Relaxed structures from a DFT study of Ti substituting for Co at the coincidence interface of Si-terminated CoSi2(111) with Ti(0001)

They can include metastable forms and reference structures, such as a clean host or a free molecule. Learned potentials proposed many of the starting structures, and made any amorphous part.

A periodic cell (Co34Si70Ti49), relaxed in r2SCAN with the first 33 atoms held:
153
Lattice="9.3964 3.255 0 -7.5171 6.51 0 0 0 24.5495" pbc="T T T"
Ti -2.582 3.976 19.993
Ti -0.262 5.551 19.993
Ti -2.786 6.772 19.993
Ti 3.938 2.813 20.149
Ti 2.344 4.962 20.149
Ti 5.002 5.268 20.149
Ti 0.181 2.94 20.342
Ti -5.064 4.898 20.342
Ti -0.746 8.461 20.342
Ti 1.876 1.006 20.948
Ti 7.598 4.386 20.948
Ti 1.81 7.652 20.948
Si 1.96 3.298 22.224
Si 5.571 3.313 22.224
Si 3.753 6.433 22.224
Si 0.003 0.008 22.316
Si -1.723 3.297 22.284
Si -3.803 6.368 22.284
Si -0.104 6.634 22.284
Co 3.776 2.086 22.809
Co -1.877 5.433 22.825
Co 1.795 5.466 22.809
Co 5.712 5.491 22.809
Co 0.103 2.148 22.915
Co -5.711 5.361 22.915
Co -0.022 8.79 22.915
Si -3.765 4.341 23.73
Si 0.013 4.343 23.73
Si 3.761 4.348 23.66
Si -1.878 7.614 23.73
Si 1.922 1.044 23.759
Si 7.541 4.407 23.759
Si 1.82 7.592 23.759
Si 3.77 2.152 0.638
Si -1.871 5.42 0.637
Si 1.876 5.424 0.634
Si 5.654 5.431 0.637
Si 0.034 2.169 0.684
Si -5.639 5.398 0.687
Si -0.009 8.692 0.684
Co -3.743 4.331 1.434
Co 0.009 4.341 1.435
Co 3.766 4.333 1.364
Co 7.525 4.354 1.448
Co -1.878 7.579 1.438
Co 1.866 7.575 1.449
Co 1.907 1.068 1.455
Si 1.895 3.249 2.197
Si 5.64 3.248 2.18
Si -1.866 3.259 2.208
Si -3.741 6.489 2.225
Si -0.005 6.495 2.222
Si 3.765 6.494 2.191
Si 1.888 9.754 2.219
Si 1.901 1.056 3.75
Si -3.739 4.319 3.733
Si 0.028 4.321 3.732
Si 3.773 4.323 3.691
Si 7.544 4.317 3.74
Si -1.873 7.559 3.737
Si 1.88 7.569 3.742
Co -1.846 3.239 4.499
Co 1.907 3.232 4.495
Co 5.65 3.219 4.463
Co -3.746 6.473 4.532
Co 0.002 6.483 4.527
Co 3.767 6.493 4.483
Co 1.902 9.729 4.523
Si 5.655 5.385 5.189
Si 0.033 2.137 5.258
Si 3.781 2.145 5.269
Si -5.628 5.392 5.303
Si -1.863 5.393 5.304
Si 1.891 5.396 5.254
Si 0.009 8.656 5.267
Si -1.81 3.204 6.767
Si 1.924 3.223 6.783
Si 5.66 3.187 6.755
Si -3.731 6.5 6.803
Si -0.003 6.462 6.808
Si 3.752 6.462 6.756
Si 1.903 9.712 6.812
Co 5.677 5.337 7.458
Co 0.044 2.123 7.566
Co 3.792 2.136 7.598
Co 1.896 5.397 7.57
Co 0.002 8.633 7.577
Co -5.59 5.395 7.661
Co -1.878 5.387 7.666
Si -3.737 4.185 8.037
Si 0.083 4.262 8.333
Si 3.798 4.313 8.264
Si 7.536 4.298 8.318
Si 1.839 7.549 8.345
Si 1.922 1.09 8.369
Si -1.86 7.577 8.389
Si 5.671 5.563 9.717
Si 0.045 2.102 9.807
Si 1.925 5.425 9.842
Si -1.42 5.481 9.833
Si -6.037 5.554 9.833
Si 3.817 2.15 9.871
Si -0.051 8.689 9.851
Ti -3.731 5.184 10.306
Co 3.867 4.461 10.564
Co 0.102 4.212 10.735
Co 7.465 4.37 10.663
Co 1.792 7.636 10.745
Co 1.938 1.055 10.762
Co -1.828 7.469 10.815
Si -2.115 3.354 11.204
Si 3.878 6.688 11.161
Si 5.596 3.214 11.342
Si 2.1 3.31 11.365
Si 9.299 3.333 11.467
Si 0.227 6.279 11.506
Si -3.691 7.052 12.02
Ti -0.108 2.453 12.436
Ti -1.786 5.388 12.745
Ti -0.039 8.444 12.664
Ti -5.648 5.634 12.799
Ti 3.907 4.453 13.16
Ti 6.88 4.572 13.241
Ti 2.269 6.85 13.2
Ti -3.933 3.576 13.287
Ti 2.31 1.917 13.514
Ti 1.044 4.577 13.515
Ti 4.994 1.976 13.671
Ti -0.295 0.299 14.207
Ti -3.266 6.176 15.081
Ti -1.907 3.697 15.157
Ti -0.493 6.142 15.247
Ti 4.163 7.718 15.45
Ti 0.583 2.884 15.523
Ti 5.543 4.728 15.523
Ti 2.8 5.479 15.521
Ti -0.865 8.776 15.52
Ti 3.341 2.9 15.738
Ti 1.606 7.876 15.777
Ti -5.757 7.118 15.92
Ti 8.364 4.018 16.511
Ti -2.743 7.992 17.444
Ti -3.795 3.322 17.524
Ti 0.915 4.888 17.464
Ti -1.911 5.4 17.632
Ti 3.755 4.486 17.896
Ti -1.119 2.729 18.023
Ti -4.639 6.102 18.011
Ti 0.028 7.536 17.962
Ti 1.822 2.22 18.192
Ti 6.38 3.759 18.177
Ti 2.786 7.085 18.193
Ti 0.032 0.019 19.011

A slab (Co34Si70Ti49, net moment 16.5 μB), relaxed in r2SCAN with the first 33 atoms held:
153
Lattice="9.3964 3.255 0 -7.5171 6.51 0 0 0 35.7" pbc="T T F"
Ti -2.58 3.977 13.349
Ti -0.26 5.552 13.349
Ti -2.784 6.773 13.349
Ti 3.94 2.814 13.506
Ti 2.346 4.963 13.506
Ti 5.004 5.27 13.506
Ti 0.183 2.941 13.698
Ti -5.062 4.899 13.698
Ti -0.744 8.462 13.698
Ti 1.878 1.007 14.305
Ti 7.6 4.387 14.305
Ti 1.812 7.653 14.305
Si -1.721 3.299 15.64
Si 1.962 3.299 15.58
Si 5.573 3.314 15.58
Si -3.801 6.369 15.64
Si 3.755 6.434 15.58
Si -0.102 6.635 15.64
Si 0.005 0.009 15.672
Co 3.778 2.088 16.165
Co -1.875 5.434 16.181
Co 1.797 5.467 16.165
Co 5.714 5.493 16.165
Co 0.105 2.149 16.272
Co -5.709 5.362 16.272
Co -0.02 8.791 16.272
Si 3.763 4.349 17.016
Si 1.924 1.046 17.115
Si -3.763 4.343 17.086
Si 0.015 4.344 17.086
Si 7.544 4.408 17.115
Si -1.876 7.615 17.086
Si 1.822 7.593 17.115
Ti 4.753 1.665 6.5
Ti 3.77 4.345 6.509
Ti 0.957 4.83 6.501
Ti -1.872 5.429 6.532
Ti 5.593 6.535 6.5
Ti 1.886 2.104 6.627
Ti -0.947 2.658 6.592
Ti 6.65 3.835 6.628
Ti -4.732 6.015 6.589
Ti 2.768 7.095 6.625
Ti 0.068 7.614 6.588
Ti 0.008 0.005 6.835
Ti -2.201 3.781 8.726
Ti -0.279 5.967 8.724
Ti -3.133 6.54 8.726
Ti 6.27 2.172 8.762
Ti 3.422 2.723 8.752
Ti 0.635 3.263 8.764
Ti -4.999 4.343 8.762
Ti 5.346 4.856 8.754
Ti 2.536 5.455 8.751
Ti 1.559 0.583 9.026
Ti 8.13 4.311 9.031
Ti 1.613 8.137 9.024
Ti 4.796 1.743 11.082
Ti 3.764 4.349 11.101
Ti 0.993 4.759 11.082
Ti -1.873 5.433 11.13
Ti 5.506 6.544 11.082
Ti -0.97 2.745 11.266
Ti -4.654 5.996 11.268
Ti 0.004 7.561 11.266
Ti 1.921 2.111 11.477
Ti 6.623 3.871 11.48
Ti 2.75 7.063 11.478
Ti 0.005 0.01 12.133
Si 3.772 2.169 18.547
Si -1.873 5.433 18.548
Si 1.874 5.433 18.545
Si 5.649 5.446 18.546
Si 0.03 2.181 18.592
Si -5.641 5.412 18.592
Si -0.007 8.706 18.593
Co -3.75 4.349 19.35
Co 0.005 4.353 19.348
Co 3.765 4.35 19.281
Co 1.909 1.089 19.361
Co 7.515 4.371 19.358
Co -1.876 7.598 19.35
Co 1.87 7.583 19.362
Si 0.005 0.007 20.101
Si -1.874 3.276 20.122
Si 1.893 3.268 20.111
Si 5.634 3.267 20.111
Si -3.742 6.511 20.129
Si -0.006 6.512 20.126
Si 3.766 6.509 20.121
Si 3.767 4.351 21.62
Si 1.892 1.095 21.659
Si -3.754 4.348 21.658
Si 0.009 4.351 21.655
Si 7.519 4.351 21.656
Si -1.877 7.606 21.657
Si 1.892 7.593 21.663
Co 0.008 0.003 22.385
Co -1.876 3.264 22.416
Co 1.897 3.271 22.413
Co 5.634 3.268 22.412
Co -3.755 6.516 22.428
Co 0.006 6.519 22.424
Co 3.777 6.505 22.432
Si 0.012 2.174 23.151
Si 3.765 2.177 23.196
Si -5.639 5.428 23.182
Si -1.874 5.431 23.183
Si 1.887 5.434 23.193
Si 5.653 5.426 23.21
Si 0.004 8.693 23.169
Si -0.007 0.009 24.677
Si -1.866 3.27 24.708
Si 1.893 3.285 24.716
Si 5.624 3.254 24.713
Si -3.761 6.516 24.724
Si 0.001 6.525 24.719
Si 3.788 6.501 24.74
Co 0.013 2.178 25.43
Co 3.749 2.176 25.517
Co -5.658 5.436 25.483
Co -1.872 5.434 25.491
Co 5.699 5.402 25.54
Co 1.88 5.452 25.509
Co -0.006 8.699 25.463
Si -3.754 4.337 26.233
Si 1.879 1.088 26.27
Si 0.006 4.348 26.258
Si 3.769 4.36 26.265
Si -1.887 7.601 26.257
Si 1.863 7.615 26.284
Si 7.58 4.324 26.369
Si 0.048 2.206 27.646
Si -5.657 5.436 27.731
Si -0.062 8.652 27.704
Si 3.732 2.19 27.82
Si -1.884 5.417 27.776
Si 1.854 5.466 27.811
Si 5.764 5.383 27.854
Co -3.8 4.36 28.497
Co 3.774 4.414 28.537
Co 1.79 1.119 28.641
Co -0.013 4.263 28.587
Co -1.899 7.595 28.566
Co 1.775 7.673 28.645
Si 1.953 3.341 29.19
Ti 7.955 4.151 29.199
Si -0.057 6.417 29.202
Si -3.791 6.507 29.177
Si 3.72 6.572 29.157
Si 5.529 3.261 29.267
Si -1.986 3.408 29.298
Si -6.822 6.11 29.776

A slab (Co34Si70Ti49, net moment 16.4 μB), relaxed in r2SCAN with the first 33 atoms held:
153
Lattice="9.3964 3.255 0 -7.5171 6.51 0 0 0 35.7" pbc="T T F"
Ti -2.58 3.977 13.349
Ti -0.26 5.552 13.349
Ti -2.784 6.773 13.349
Ti 3.94 2.814 13.506
Ti 2.346 4.963 13.506
Ti 5.004 5.27 13.506
Ti 0.183 2.941 13.698
Ti -5.062 4.899 13.698
Ti -0.744 8.462 13.698
Ti 1.878 1.007 14.305
Ti 7.6 4.387 14.305
Ti 1.812 7.653 14.305
Si -1.721 3.299 15.64
Si 1.962 3.299 15.58
Si 5.573 3.314 15.58
Si -3.801 6.369 15.64
Si 3.755 6.434 15.58
Si -0.102 6.635 15.64
Si 0.005 0.009 15.672
Co 3.778 2.088 16.165
Co -1.875 5.434 16.181
Co 1.797 5.467 16.165
Co 5.714 5.493 16.165
Co 0.105 2.149 16.272
Co -5.709 5.362 16.272
Co -0.02 8.791 16.272
Si 3.763 4.349 17.016
Si 1.924 1.046 17.115
Si -3.763 4.343 17.086
Si 0.015 4.344 17.086
Si 7.544 4.408 17.115
Si -1.876 7.615 17.086
Si 1.822 7.593 17.115
Ti 4.751 1.666 6.499
Ti 3.768 4.344 6.509
Ti 0.956 4.831 6.502
Ti -1.873 5.43 6.533
Ti 5.593 6.537 6.503
Ti 1.884 2.105 6.63
Ti -0.948 2.661 6.594
Ti 6.65 3.836 6.628
Ti -4.735 6.017 6.59
Ti 2.768 7.094 6.625
Ti 0.068 7.614 6.587
Ti 0.008 0.006 6.837
Ti -2.203 3.783 8.728
Ti -0.281 5.968 8.724
Ti -3.137 6.54 8.725
Ti 6.267 2.171 8.76
Ti 3.421 2.723 8.753
Ti 0.634 3.264 8.767
Ti -5.002 4.344 8.763
Ti 5.344 4.855 8.754
Ti 2.534 5.455 8.752
Ti 1.554 0.584 9.03
Ti 8.128 4.313 9.03
Ti 1.611 8.136 9.023
Ti 4.798 1.743 11.083
Ti 3.765 4.346 11.101
Ti 0.992 4.761 11.083
Ti -1.874 5.434 11.13
Ti 5.504 6.543 11.082
Ti -0.971 2.745 11.267
Ti -4.654 5.995 11.266
Ti 0.005 7.559 11.266
Ti 1.921 2.113 11.479
Ti 6.623 3.871 11.479
Ti 2.75 7.064 11.479
Ti 0.007 0.011 12.132
Si 3.771 2.166 18.545
Si -1.87 5.435 18.547
Si 1.873 5.435 18.546
Si 5.652 5.445 18.546
Si 0.032 2.182 18.593
Si -5.639 5.412 18.593
Si -0.009 8.711 18.592
Co 3.764 4.345 19.269
Co -3.742 4.351 19.344
Co 1.908 1.084 19.367
Co 0.006 4.356 19.353
Co 7.517 4.375 19.366
Co -1.876 7.6 19.354
Co 1.864 7.59 19.356
Si 0.004 0.008 20.121
Si -1.871 3.279 20.133
Si 1.893 3.267 20.112
Si 5.636 3.269 20.109
Si -3.74 6.51 20.134
Si -0.007 6.515 20.133
Si 3.765 6.51 20.093
Si 3.765 4.348 21.598
Si -3.744 4.35 21.646
Si 1.887 7.612 21.649
Si 1.893 1.097 21.666
Si 0.007 4.349 21.662
Si 7.532 4.35 21.666
Si -1.867 7.604 21.665
Co 0.015 0.008 22.425
Co -1.874 3.262 22.44
Co 1.897 3.271 22.417
Co 5.634 3.275 22.409
Co -3.752 6.513 22.441
Co 0.024 6.521 22.439
Co 3.767 6.513 22.375
Si 0.015 2.18 23.194
Si 3.768 2.175 23.189
Si -5.631 5.441 23.206
Si -1.862 5.437 23.185
Si 1.884 5.425 23.21
Si 5.654 5.428 23.203
Si -0.001 8.699 23.183
Si 3.775 6.518 24.566
Si 0.023 0.021 24.72
Si -1.866 3.247 24.732
Si 1.871 3.277 24.711
Si 5.648 3.273 24.704
Si -3.754 6.522 24.735
Si 0.026 6.515 24.731
Co 0.014 2.182 25.507
Co 3.757 2.166 25.502
Co -1.833 5.445 25.486
Co 5.617 5.442 25.548
Co -0.016 8.72 25.488
Co -5.63 5.387 25.552
Co 1.935 5.449 25.559
Si 3.775 4.208 26.248
Si -3.604 4.413 26.242
Si 1.881 1.096 26.271
Si 0.019 4.355 26.282
Si 7.535 4.361 26.283
Si -1.873 7.601 26.271
Si 1.747 7.679 26.252
Ti 3.771 6.533 27.073
Si 0.003 2.181 27.81
Si 3.77 2.23 27.835
Si -1.882 5.428 27.821
Si 0.019 8.677 27.82
Si 5.759 5.34 27.894
Si 1.788 5.356 27.91
Si -5.631 5.608 27.865
Co 1.923 1.149 28.602
Co -3.788 4.285 28.607
Co 7.54 4.326 28.612
Co -0.01 4.365 28.606
Co -1.908 7.605 28.568
Co 1.925 7.569 28.617
Si -3.728 6.483 29.226
Si -0.047 6.56 29.229
Si 0.012 0.025 29.255
Si 1.77 3.212 29.3
Si 5.744 3.171 29.268
Si -1.832 3.273 29.253
Si 3.766 7.04 29.727

A slab (Co35Si70Ti48, net moment 16.5 μB), relaxed in r2SCAN with the first 33 atoms held:
153
Lattice="9.3964 3.255 0 -7.5171 6.51 0 0 0 35.7" pbc="T T F"
Ti -2.58 3.977 13.349
Ti -0.26 5.552 13.349
Ti -2.784 6.773 13.349
Ti 3.94 2.814 13.506
Ti 2.346 4.963 13.506
Ti 5.004 5.27 13.506
Ti 0.183 2.941 13.698
Ti -5.062 4.899 13.698
Ti -0.744 8.462 13.698
Ti 1.878 1.007 14.305
Ti 7.6 4.387 14.305
Ti 1.812 7.653 14.305
Si -1.721 3.299 15.64
Si 1.962 3.299 15.58
Si 5.573 3.314 15.58
Si -3.801 6.369 15.64
Si 3.755 6.434 15.58
Si -0.102 6.635 15.64
Si 0.005 0.009 15.672
Co 3.778 2.088 16.165
Co -1.875 5.434 16.181
Co 1.797 5.467 16.165
Co 5.714 5.493 16.165
Co 0.105 2.149 16.272
Co -5.709 5.362 16.272
Co -0.02 8.791 16.272
Si 3.763 4.349 17.016
Si 1.924 1.046 17.115
Si -3.763 4.343 17.086
Si 0.015 4.344 17.086
Si 7.544 4.408 17.115
Si -1.876 7.615 17.086
Si 1.822 7.593 17.115
Ti 4.754 1.666 6.498
Ti 3.77 4.346 6.505
Ti 0.956 4.831 6.498
Ti -1.871 5.429 6.534
Ti 5.594 6.537 6.498
Ti 1.886 2.106 6.626
Ti -0.948 2.658 6.591
Ti 6.65 3.835 6.63
Ti -4.732 6.018 6.588
Ti 2.768 7.096 6.625
Ti 0.067 7.614 6.587
Ti 0.008 0.006 6.833
Ti 3.423 2.725 8.749
Ti -2.201 3.78 8.727
Ti 2.537 5.455 8.748
Ti -0.277 5.968 8.725
Ti -3.134 6.542 8.726
Ti 6.27 2.172 8.762
Ti 0.635 3.264 8.762
Ti -4.998 4.344 8.76
Ti 5.345 4.857 8.752
Ti 1.559 0.583 9.025
Ti 8.13 4.311 9.033
Ti 1.613 8.138 9.024
Ti 4.795 1.744 11.082
Ti 3.763 4.35 11.099
Ti 0.994 4.758 11.081
Ti -1.873 5.433 11.13
Ti 5.503 6.544 11.082
Ti -0.969 2.745 11.265
Ti -4.654 5.996 11.268
Ti 0.002 7.563 11.265
Ti 1.922 2.111 11.477
Ti 6.621 3.873 11.481
Ti 2.747 7.063 11.477
Ti 0.004 0.01 12.129
Si 3.77 2.164 18.546
Si -1.87 5.434 18.547
Si 1.87 5.433 18.544
Si 5.653 5.445 18.546
Si 0.031 2.18 18.592
Si -5.642 5.414 18.591
Si -0.009 8.71 18.591
Co 3.764 4.345 19.274
Co -3.744 4.352 19.348
Co 1.908 1.085 19.364
Co 0.004 4.353 19.35
Co 7.518 4.372 19.364
Co -1.877 7.599 19.352
Co 1.863 7.589 19.36
Si 0.005 0.007 20.122
Si -1.872 3.278 20.134
Si 1.892 3.265 20.113
Si 5.636 3.267 20.109
Si -3.741 6.511 20.138
Si -0.009 6.512 20.132
Si 3.764 6.51 20.079
Si 3.766 4.345 21.607
Si 1.891 1.099 21.662
Si 0.006 4.345 21.657
Si 7.534 4.349 21.662
Si -3.746 4.352 21.653
Si -1.872 7.605 21.662
Si 1.882 7.607 21.655
Co 0.016 0.008 22.426
Co -1.872 3.261 22.441
Co 1.895 3.27 22.418
Co 5.641 3.275 22.409
Co -3.756 6.52 22.443
Co 0.013 6.516 22.434
Co 3.765 6.513 22.36
Si 0.013 2.18 23.18
Si 3.769 2.179 23.188
Si -5.63 5.428 23.187
Si -1.871 5.436 23.18
Si 1.888 5.431 23.186
Si 5.644 5.435 23.184
Si 0.003 8.695 23.174
Si 3.771 6.515 24.598
Si 0.02 0.009 24.721
Si -1.876 3.251 24.734
Si 1.876 3.275 24.709
Si 5.63 3.276 24.701
Si -3.752 6.51 24.739
Si 0.035 6.528 24.729
Co 0.016 2.177 25.486
Co 3.753 2.163 25.503
Co -5.63 5.356 25.527
Co -1.831 5.443 25.472
Co 1.951 5.457 25.525
Co 5.589 5.453 25.523
Co -0.023 8.723 25.471
Si 3.769 4.269 26.209
Si -3.656 4.388 26.23
Si 1.798 7.654 26.23
Si 1.882 1.066 26.264
Si 0.026 4.356 26.259
Si 7.523 4.365 26.26
Si -1.872 7.595 26.26
Co 3.766 6.444 27.054
Si 0.001 2.179 27.789
Si 3.761 2.253 27.822
Si -1.872 5.428 27.788
Si 1.841 5.408 27.819
Si 5.703 5.388 27.809
Si -5.629 5.523 27.821
Si 0.01 8.687 27.782
Co -3.785 4.281 28.508
Co 1.927 7.57 28.509
Co 1.912 1.133 28.568
Co 7.508 4.345 28.579
Co 0.029 4.377 28.576
Co -1.91 7.607 28.556
Si 0.015 0.015 29.195
Si 1.823 3.229 29.224
Si 5.711 3.196 29.213
Si -1.834 3.293 29.197
Si -3.75 6.467 29.167
Si -0.028 6.567 29.179
Si 3.764 6.793 29.5
